DFT results

[PET-MAD-S 1.6 (machine-learned potential)] Mg4La2PtCu in Amm2, neutral La vacancy (next to 10 Mg and 3 Pt), 32-atom cell, from the pure elements: formation energy = 2.6 eV
[PET-MAD-S 1.6 (machine-learned potential)] V7Rh in Im-3m, neutral V vacancy (next to 2 Rh and 6 V), 32-atom cell, Rh-rich: formation energy = 2.4 eV
[r²SCAN] Cu4AuZr in No. 216, neutral V(Au), 24-atom host supercell, chemical potentials taken from the elemental phases: formation energy = 2.7 eV
[GGA-PBEsol] RhSrO6At in No. 149, neutral At(i), 27-atom host supercell, chemical potentials taken from the elemental phases: formation energy = 3.5 eV
[r2SCAN+SOC] Ir4LaB4 in No. 86, neutral H(i), 36-atom host supercell, chemical potentials taken from the elemental phases (remark: doubtful: it includes the strain energy of another functional's geometry): formation energy = 0.8 eV
[HSE] HgNa2Se2 in No. 139, neutral V(Hg), 25-atom host supercell, chemical potentials taken from the elemental phases (remark: doubtful: it includes the strain energy of another functional's geometry): formation energy = 3.1 eV
[r²SCAN] Zr3PdCu2Al3 in P31m, neutral Zr-on-Al antisite, 27-atom cell, from the pure elements: formation energy = 2.2 eV
[HSE] ordered Ga0.625Al0.375P in No. 8, neutral V(P) (site 5 of 8), 32-atom host supercell, chemical potentials taken from the elemental phases (remark: doubtful: it includes the strain energy of another functional's geometry): formation energy = 3.6 eV
[GGA-PBEsol] YCd2SbO6 in R3, neutral Y vacancy, 40-atom cell, from the pure elements: formation energy = 13.3 eV
[MACE-MPA-0 (machine-learned potential)] AlB3N4 in No. 215, neutral N(i), 32-atom host supercell, chemical potentials taken from the elemental phases: formation energy = 4.0 eV
[r²SCAN] ordered Zr0.5Ti0.5N in No. 141, neutral Ti(Zr), 32-atom host supercell, chemical potentials taken from the elemental phases: formation energy = 0.0 eV
[r²SCAN] Ga2CdSiO6 in No. 164, neutral Cd(Ga), 40-atom host supercell, chemical potentials taken from the elemental phases: formation energy = 4.2 eV
[PET-OMAD-S (machine-learned potential)] Sn3Ge7Si2 in No. 5, neutral V(Ge) (site 6 of 6), 36-atom host supercell, chemical potentials taken from the elemental phases: formation energy = 2.2 eV
[r²SCAN] ordered Mg0.25Cd0.75Te in No. 121, neutral O(i), 40-atom host supercell, chemical potentials taken from the elemental phases: formation energy = -0.8 eV
[GGA-PBEsol] CdAt2, neutral V(At) in a sheet, 36-atom supercell, At-rich conditions: formation energy = 2.1 eV
[SevenNet-l3i5 (machine-learned potential)] CuBa2F6 in No. 64, neutral V(F) (3-fold site), 36-atom host supercell, chemical potentials taken from the elemental phases: formation energy = 3.2 eV
[HSE] ZnCd5S6 in No. 6, neutral V(Cd) (site 5 of 5), 24-atom host supercell, chemical potentials taken from the elemental phases (remark: doubtful: it includes the strain energy of another functional's geometry): formation energy = 4.8 eV
[PET-MAD-S 1.6 (machine-learned potential)] Al9Cu2Ir in No. 123, neutral V(Ir), 48-atom host supercell, chemical potentials taken from the elemental phases: formation energy = 2.6 eV
[GGA-PBEsol] CaY2SnN in P4/mmm, neutral Sn interstitial, 30-atom cell, from the pure elements: formation energy = 2.3 eV
[DFT-LDA] ordered In0.25Al0.75P0.5As0.5 in No. 115, neutral V(Al) (next to 4 P), 32-atom host supercell, chemical potentials taken from the elemental phases (remark: doubtful: it includes the strain energy of another functional's geometry): formation energy = 4.9 eV
[MACE-MPA-0 (machine-learned potential)] AlSc2Y3N6 in No. 12, neutral V(Y) (site 1 of 2), 36-atom host supercell, chemical potentials taken from the elemental phases: formation energy = 6.0 eV
[PET-OMat-S (machine-learned potential)] MnTe2S6 in No. 12, neutral V(Te), 27-atom host supercell, chemical potentials taken from the elemental phases (remark: doubtful: it includes the strain energy of another functional's geometry): formation energy = 1.7 eV
[LAK] V3Rh5 in Amm2, neutral Rh vacancy (site 3 of 3), 32-atom cell, Rh-rich (remark: doubtful: it includes the strain energy of another functional's geometry): formation energy = 2.3 eV
[SevenNet-0 (machine-learned potential)] AlGa6P6As in No. 160, neutral V(Ga) (site 3 of 6), 42-atom host supercell, chemical potentials taken from the elemental phases: formation energy = 2.8 eV